WPdPt4 (space group Pmmm) / r²SCAN / states at Fermi level with spin-orbit coupling: 0.72 per eV per atom
ordered CaIrGa0.5Al1.5 (space group Cm, monoclinic) / r²SCAN / states at Fermi level with spin-orbit coupling: 0.44 per eV per atom
Ba2Ag3AuIn4 (space group P-4m2) / r²SCAN / states at Fermi level with spin-orbit coupling: 0.56 per eV per atom
AgAu2 (space group P-3m1) / r²SCAN / states at Fermi level with spin-orbit coupling: 0.28 per eV per atom